First-principles data

crystal	symmetry	functional	remark	enthalpy of mixing ΔH_mix from the R3m end members MoS₂ and MoTe₂ [meV/atom]
monoclinic ordered MoTe₁.₅S₀.₅	Cm	SG4	doubtful: it includes the strain energy of another functional's geometry	13.15